{"formula": "K2Cu2SnTe4", "sg": "No. 42", "xc": "HSE06 hybrid DFT", "calculated minimum direct band gap [eV]": 0.84, "calculated fundamental gap including spin–orbit effects [eV]": 0.69}